Na2CdGeO4 in Pmm2 | MACE-MPA-0 (machine-learned potential) (remark: without LO-TO splitting) | maximum zone-center phonon frequency (no LO-TO splitting) 551 cm⁻¹
RbS4I in F-43m | RPBE (remark: without LO-TO splitting) | maximum zone-center phonon frequency (no LO-TO splitting) 241 cm⁻¹
Co2AlPb2 in P-3m1, (0001)-plane biaxial strain: +2% | DFT-PBE | density of states within about 0.2 eV of the Fermi energy 0.966 states/eV per atom | strain energy Es 6.672 meV atom⁻¹ | mean in-plane normal stress in the tension-positive convention 2.708 GPa
Na3SbS4 in I-43m | GLLB-SC | electron band mass 1.02 m₀
NiMo in P4/mmm, lattice fixed to that of NiCu | rSCAN | total magnetic moment per atom 0.00 μB/atom
TiPtSi in Pnma, (001)-plane biaxial strain: -1.5% | DFT-PBEsol | strain energy Es 7.139 meV atom⁻¹ | mean in-plane normal stress in the tension-positive convention -5.450 GPa
VNb2O7 in Cm | PBE+U | E_f -2.86 eV/atom
AuAsP2S7 in C2 | SevenNet-l3i5+D3(BJ) (machine-learned potential) (remark: without LO-TO splitting) | maximum zone-center phonon frequency (no LO-TO splitting) 695 cm⁻¹
YHf2Zr in Pmm2, +3.6% uniaxial strain along [001] | DFT-PBEsol | lattice parameter a 3.224 Å | b 5.082 Å | unit-cell parameter c 5.870 Å | volumetric mass density 9.275 g/cc | nearest-neighbor distance averaged over all atoms 3.141 Å | minimum first-shell distance around Hf 3.098 Å
ordered Ge0.5Si0.5O2 in P6_3, external pressure of 12 GPa | DFT-r2SCAN | hole effective mass (harmonic mean over directions) 1.820 m₀
Li2MnCoP2 in P-4m2, +0.5% biaxial strain in the (001) plane | MACE-MPA-0 (machine-learned potential) | lowest optical phonon frequency at Γ (imaginary shown as negative) 176.5 cm⁻¹
AlGaPAs in Pmc21 | DFT-PBEsol | lowest optical phonon frequency at Γ (imaginary shown as negative) 68.82 cm⁻¹